With optB88-vdW//r2SCAN+rVV10, we obtain for TaCl5 adsorbed on a full inhibitor layer of (dimethylamino)trimethylsilane (bound by SiMe3(NMe2) → SiC5H14N* + ½ H2; 2.0 per nm²), less one molecule per cell, on bare molybdenum(110) (surface cell area 1.54 nm²) (remark: not checked against measurements) an adsorption energy of the intact molecule, negative when bound of -4.46 eV.
With RPBE//rev-vdW-DF2, we obtain for SiHF₃(a) → SiHF₂(a) + F(a) on the Si-terminated (101̄2) face of NbSi₂ an E_a from the adsorbed reactant of 0.56 eV and an apparent activation energy relative to the gas-phase reactant of 0.63 eV.
Calculations on the Ir/Si/Ir sandwich with fcc (111) leads and an Si coverage of 3.5 atoms/nm² (from bottom to top, no twist between close-packed directions, aligned leads) with r2SCAN + Landauer transport (remark: this method missed its lab check on sharp joins of pure metals; an idealized interface) yield a specific resistance (resistance × area) of 0.313 fΩ m², an average reflection probability R of 37.1 % and a Landauer–Büttiker conductance per unit area of 1.185 ×10¹⁵ S/m².
With transition-state theory on r2SCAN+rVV10, we obtain for the reaction Mo(CO)6 → Mo(CO)5* + CO at a full inhibitor layer of trichloro(propyl)silane (bound by Si(nPr)Cl3 + H* → SiC3H7Cl2* + HCl; 2.6 per nm²), less one molecule per cell, on amorphous Si₃N₄ surface with 4.3 NH₂ nm⁻² and 4.3 NH nm⁻² (1.16 nm² supercell, gas pressure 10 Pa) (remark: not checked against measurements; its edge-sharing tetrahedra may be unusually reactive; one patch of a glass that a learned potential made; the slab has a lower form; with estimated vibrations) a common logarithm of the net per-site reaction rate in s⁻¹ at 150 °C, competition from other reactions ignored of -17.2, a common logarithm of the net per-site reaction rate in s⁻¹ at 250 °C, competition from other reactions ignored of -13.9 and a common logarithm of the net per-site reaction rate in s⁻¹ at 350 °C, competition from other reactions ignored of -11.7.
Calculations on interstitial Ca in amorphous SiO₂ (charge state 0, averaged over the lowest-energy site in each cell) with PBEsol on r2SCAN geometries (remark: not checked against measurements; a learned potential made the glass) yield an E_sol vs. bulk Ca of -0.61 eV and an insertion energy relative to an isolated Ca atom of -2.71 eV.
Calculations on IrTe2 (space group C2/m) (r2SCAN structure, axes b < c < a) with r2SCAN + Boltzmann transport with a constant mean free path (remark: not checked against measurements) yield a transverse orbital magnetoresistance Δρ/ρ at Bλ = 100 T nm (averaged over three axes) of 0.91 %, a transverse orbital magnetoresistance Δρ/ρ at Bλ = 1000 T nm (averaged over three axes) of 33 %, an orbital Δρ_∥/ρ_0 averaged over three axes at Bℓ = 100 T·nm of 0.70 % and an orbital Δρ_∥/ρ_0 averaged over three axes at Bℓ = 1000 T·nm of 24 %.
With r2SCAN, we obtain for a Zn atom (bonded to 3 O; 2.89 Å from the defect) at interstitial H (charge +1; as a hydroxyl; nearest metals Zn at 2.6 Å, In at 2.6 Å, In at 2.7 Å, Zn at 2.9 Å and Zn at 3.1 Å) in InGaZnO₄ in a low-density amorphous state at 5.24 g/cm³ (remark: not checked against measurements; a learned potential made the glass; without the cell's charged background, about 0.2 eV higher per unit of positive charge; with the core hole its sign may differ) an initial-state ΔBE(Zn 1s) vs. the Zn mean in the defect-free film of 0.85 eV and a Zn 1s binding energy shift in the initial-state approximation, relative to the same atom without the defect of 0.19 eV.
Calculations on gaseous HfOBr2 (name: dibromooxohafnium) with ωB97M-V//ωB97X-D3(BJ) yield a cation relaxation energy (E_relaxed − E_neutral geometry) of -0.66 eV and an anion relaxation energy (E_relaxed − E_neutral geometry) of -0.07 eV.
With RPBE//r2SCAN+rVV10, we obtain for the etch step (*Ge)(*GeH)(*Si)SiH + HF(g) → (*Ge)(*GeH)SiHF + *SiH (HF breaking the Si-Si back bond) on dimerized Si₀.₅Ge₀.₅(100)-(2×1) with all dimer atoms singly capped by hydrogen (reacting Si initially bonded to H (1.49 Å), Si (2.36 Å), Ge (2.40 Å) and Ge (2.45 Å), breaking the 2.36 Å bond, cell area 1.22 nm²) (remark: r2SCAN+rVV10 missed its lab check on barriers; one random arrangement of the alloy) an E_a (from the adsorbed state) of 1.66 eV, a ΔE_TS vs. isolated reactants of 1.69 eV, an energy barrier for the reverse reaction of 1.92 eV and an overall energy barrier (largest rise from any state to a later one) of 1.69 eV.
With G₀W₀@r2SCAN + r2SCAN relaxation energies, we obtain for the Wᵢ defect in Al₇InN₈ (space group No. 8) (alloy with ordered site occupancies) (remark: a lower state may be missing; spin-orbit coupling matters here, and is left out; less sure for a partly filled d or f shell; the host's gap may be too narrow; not converged with the cell's size; not checked against measurements) a trap level E_t − E_v (+/0) of 4.34 eV.
Calculations on solid In(CH2SiMe3)3 (CH2SiMe3 has SMILES C[Si](C)(C)[CH2-]) (molecular crystal, space group P-1, 2 formula units per primitive cell) with rev-vdW-DF2 yield an In-C bond length (avg.) of 2.208 Å, a shortest intermolecular H···H distance of 2.13 Å, a shortest intermolecular carbon–hydrogen contact distance of 2.87 Å, a shortest intermolecular silicon–hydrogen contact distance of 3.50 Å and a shortest intermolecular In···In distance of 3.40 Å.
Calculations on the surface reaction CHCHCHCC_ads → CCHCHCC_ads + H_ads on single-crystal Ru(101̄1) with r2SCAN+rVV10//rev-vdW-DF2 (remark: not checked against measurements) yield a reaction energy at infinite separation of the adsorbed species of -0.30 eV.
With r2SCAN+rVV10//rev-vdW-DF2, we obtain for C₂H₂* + O* → CHC* + OH* on Ni(111) (remark: the same calculation in rev-vdW-DF2 missed its lab check) a transition-state energy relative to the separately adsorbed reactants of 1.49 eV.
With r2SCAN on HSE06 geometries, we obtain for P on O's site in monoclinic HfO2 (space group P21/c) (charge 0, spin 1/2, on the O site with 3 Hf at a mean 2.08 Å, about C1 symmetry, nucleus: Hf with 6 O at 2.06 to 2.28 Å and 1 P at 2.45 Å, 2.45 Å from the atom with the most spin) (remark: this charge is never the stable one) a spin density integrated over the atom's Voronoi cell of 0.053 electrons.
With PBEsol, we obtain for the band of the antisymmetric Si-O stretch of O bonded to two Si (the 3rd highest in wavenumber of 3 such; one mode per cell) on amorphous SiO₂ slab terminated with 2.1 O-Si(CH3)3 and 2.1 OH per nm² of surface (1.5 nm² surface cell) (remark: not checked against measurements; one small patch, and a learned potential made the glass) an absolute IR intensity A per cell (E-field perpendicular to the surface) of 49 km/mol.
Calculations on an isolated Ca atom on unsupported graphene with a divacancy whose rim has 4 C sites occupied by O with r2SCAN+rVV10 (remark: this method missed its lab check) yield a maximum binding energy over all sites, relative to the free atom (positive = bound) of 3.06 eV, a transition-state energy for penetration relative to the free atom of -1.30 eV, a relative energy of the deepest site (zero: Ca atom in its bulk) of -0.82 eV, a transition-state energy for passing through the sheet, relative to bulk Ca of 0.94 eV, a lowest-energy-site energy with respect to an adatom on the pristine monolayer of -1.86 eV and a transition-state energy for passing through the sheet, relative to an adatom on the pristine sheet of -0.10 eV.
With HSE06, we obtain for a Si dangling bond (backed by three Si, a centre of the Pb family) near the interface of nitrided SiO2 on Si(001) (1.0 Å into the Si from interface 1) (remark: one site in one model) a net spin moment of the cell at charge -1 of 0.00 μB, a nearest-neighbor distance of the Si atom, to Si, charge state -1 of 2.3 Å and a q_IAO(Si), charge state -1 of -0.39 e.
With LAK on r2SCAN geometries, we obtain for an O atom (bonded to 1 In, 1 Ga and 1 Zn; 3.89 Å from the defect) at an O vacancy holding one H (charge +1; as H on metal; the missing O was bonded to 1 In and 2 Ga; nearest metals Ga at 1.8 Å, In at 1.9 Å, Ga at 2.2 Å, Ga at 3.6 Å and Ga at 3.7 Å) in amorphous In-Ga-Zn oxide (In:Ga:Zn = 1:2:1) (remark: such values missed their lab check; a learned potential made the glass; includes a lasting rearrangement of the glass) a C_Q (e²qQ/h) of ¹⁷O of 3.92 MHz.
Calculations on the elementary step CH₂OH* → CH₂* + OH* on the Mo/N termination of β-Mo₂N(001) with harmonic transition-state theory on r2SCAN+rVV10//rev-vdW-DF2 (remark: the same calculation in rev-vdW-DF2 missed its lab check on barriers) yield a common logarithm of the rate constant of the back reaction in s⁻¹ per site, at 300 °C and unit coverages of -1.9.
With detailed balance with unit sticking on rev-vdW-DF2, we obtain for C₂H₂ adsorbed on RhSi(011) (MnP type, b < a < c setting) with Si termination (remark: this method missed its lab check on binding energies) a base-10 logarithm of the desorption rate constant in s⁻¹ at 200 °C of -5.3, a base-10 logarithm of the desorption rate constant in s⁻¹ at 300 °C of -1.3 and a base-10 logarithm of the desorption rate constant in s⁻¹ at 400 °C of 1.4.
Calculations on the Se_C defect in 4H-CSi (4H structure, h site of the C sublattice, defect charge +2, 1 × 10^20 defects per cm³, scattering by free carriers omitted, mean over directions) with r2SCAN + T-matrix and Boltzmann transport (remark: this method missed its lab check on dopants that give free carriers) yield a κ_lat at 300 K with the defects modeled as pure mass disorder of 192 W/(m·K).
Calculations on the reaction Al(CH3CH(CH2)CH3)(EtCp)* → Al(EtCp)* + CH3CH(CH2)CH3* on Al/Co-terminated CoAl(110) with RPBE//rev-vdW-DF2 (remark: this method puts whole depositions too far uphill; the program warned about an electronic state) yield a reaction energy at infinite separation of the adsorbed species of -0.21 eV.
With scalar-relativistic MP2, we obtain for a neutral Ga atom interacting with a neutral Lu atom in vacuum (collision treated classically, repulsive wall only, lowest state found, as a function of relative translational energy) (remark: not checked against measurements; less sure, as one determinant describes the pair poorly) a momentum-transport cross section for collisions at 100 eV of 4.44 Å².
With transition-state theory on rev-vdW-DF2//r2SCAN+rVV10, we obtain for HfCl4 adsorbed on a full inhibitor layer of butylphosphonic acid (bound by BuPO3H2 → PC4H10O3* + ½ H2; 5.4 per nm²) on bare tungsten(110) (1.48 nm² supercell, gas pressure 10 Pa) (remark: not checked against measurements; the reference layer relaxed to a lower form; with estimated vibrations) a log10 of the equilibrium fractional coverage of the molecular (non-dissociated) precursor state at 250 °C, ignoring its reactions of -9.6.
Calculations on a freestanding (001)-oriented ZrO₂ thin film 5 cation layers thick, cut from the ferroelectric orthorhombic Pca2_1 phase (bare slab, polar direction along c, face labels follow the polarization of the bulk-truncated structure) with LDA on r2SCAN+rVV10 geometries (remark: not checked against measurements; the film left that phase as it relaxed, and what it became depends on the search) yield a surface excess energy per unit area relative to the parent crystal, averaged over both sides of 2.020 J/m², an energy measured from that of the bulk P21/c monoclinic structure of 713.3 meV per cation and a vacuum level difference between the polar faces (positive minus negative) of -0.21 eV.
With r2SCAN, we obtain for Tl (space group Fm-3m) (remark: the lattice has imaginary phonons at 295 K in one or more functionals) an a of 4.922 Å.
With ωB97X-D3(BJ), we obtain for gaseous MoCp(CO)(NO)⁺ (doublet, cation of: carbonyl(cyclopentadienyl)(nitrosyl)molybdenum) a Hirshfeld spin population of the CO ligand of 0.12 and a Hirshfeld spin population on the nitrosyl ligand of -0.34.
With r2SCAN+rVV10, we obtain for free-standing rs-GaN(110) (bulk space group Fm-3m, thickness of 5 cation layers) (clean surface) (remark: not checked against measurements; unsure, as the film's gap is nearly or fully closed in r2SCAN+rVV10; only metastable; rough) a triplet energy relative to the singlet of 1.2 eV.
Calculations on the reaction B-C + H2O → B-OH + H-C of one molecule with one B-C bond in Si₂₈B₂₄N₅₄C₈H₁₀ model of amorphous SiBCN with 8 at.% hydrogen (single site selected for low E_TS, d(B–C) = 1.59 Å, attacked B bonded to 2 N + 1 C, leaving C to 3 B + 1 Si at θ = 99°, 116°, 126° from this bond) with rev-vdW-DF2 on r2SCAN+rVV10 geometries (remark: not checked against measurements; the glass is a bond-switching model; this glass's gap and easiest reactions may be those of defects) yield an encounter complex energy relative to the infinitely separated molecule and glass of -1.05 eV.
With LAK on r2SCAN geometries, we obtain for an O atom (bonded to 1 In and 3 Zn; 2.85 Å from the defect) at interstitial H (charge +1; as a hydroxyl; nearest metals Zn at 2.3 Å, In at 2.7 Å, Zn at 2.7 Å, Zn at 2.8 Å and In at 2.8 Å) in amorphous InZnO_x (In/Zn = 1/3) (remark: such values missed their lab check; a learned potential made the glass) a C_Q (e²qQ/h) of ¹⁷O of -3.33 MHz.
Calculations on the fragmentation of gaseous Si(CF₃)₄ into Si(CF₃)₃ and CF₃⁻ upon electron capture with ωB97M-V//ωB97X-D3(BJ) (remark: not checked against measurements) yield a thermodynamic energy threshold E_thr at 0 K of 1.81 eV.
Calculations on the gas-phase dissociation nPrCHO → CH3CH2CHCHO + H (parent molecule: butanal) with PBE0-D3(BJ)//ωB97X-D3(BJ) (remark: not checked against measurements) yield an energy required to break the bond at T = 0 K of 3.62 eV.